DFT results

I4/mmm Ca2ZnN2(001) on P-4m2 AlInP2(001) [zincblende (100)] / r2SCAN+rVV10 / work of separation: 1.07 J/m² / shortest distance across: 2.17 Å / interface dipole: -2.45 eV
I41/amd Sn(101) on I4/mmm TiAl3(001), fit 4 / r2SCAN+rVV10 / work of separation: 2.36 J/m² / shortest distance across: 2.75 Å / contact potential: -0.167 eV
B2 YAg(110) on cubic TiPtGe(110) / r2SCAN+rVV10 (remark: this method failed a lab check: work of separation) / work of separation: 2.84 J/m²
fcc aluminum(100) on hexagonal scandium monotelluride (10$\bar{1}$0) / r2SCAN+rVV10 / work of separation: 0.653 J/m² / shortest distance across: 2.81 Å / contact potential: 0.738 eV
rock-salt neodymium antimonide (100) on hcp lutetium(0001) / r2SCAN+rVV10 / work of separation: 1.86 J/m² / shortest distance across: 2.98 Å / contact potential: 0.371 eV
cubic sodium bromide (100) on tetragonal lanthanum oxytelluride (103), lattice match 2 / r2SCAN+rVV10 / work of separation: 0.520 J/m² / shortest distance across: 2.35 Å / interface dipole: -0.172 eV
Pnma YAlO3(100) on Ia-3 Ho2O3(110), fit 2 / r2SCAN+rVV10 / work of separation: 1.90 J/m² / shortest distance across: 2.18 Å / interface dipole: 1.24 eV
rock-salt thorium monoselenide (100) on half-Heusler niobium iron antimonide (100) / r2SCAN+rVV10 (remark: this method failed a lab check: work of separation) / work of separation: 2.42 J/m²
hexagonal magnesium(0001) on orthorhombic RuGa$_2$(001) / r2SCAN+rVV10 (remark: this method failed a lab check: work of separation) / work of separation: 2.01 J/m²
rhombohedral strontium cyanamide (01$\bar{1}$2) on cubic germanium(110), lattice match 2 / r2SCAN+rVV10 / work of separation: 0.657 J/m² / shortest distance across: 2.03 Å / interface dipole: -2.15 eV
orthorhombic BaPd(010) on cubic cadmium selenide (110) / r2SCAN+rVV10 (remark: this method failed a lab check: work of separation) / work of separation: 1.17 J/m²
orthorhombic Ag$_3$Sn(100) on orthorhombic Ta$_3$I$_7$(110) / r2SCAN+rVV10 (remark: this method failed a lab check: work of separation) / work of separation: 0.256 J/m²